First-principles data

Calculations on Be on Si's site next to interstitial F in 4H-SiC (P63mc) (4H polytype, charge 0, spin 1/2, on the hexagonal site of Si, about Cs symmetry, nucleus: Si with 4 C at 1.84 to 1.89 Å, 1.84 Å from the atom with the most spin) with HSE06 (remark: the isotropic part lacks core polarization) yield a principal ²⁹Si hyperfine value (smallest in size) of 27.1 MHz, a principal ²⁹Si hyperfine value (middle in size) of 28.7 MHz and a principal ²⁹Si hyperfine value (largest in size) of 31.0 MHz.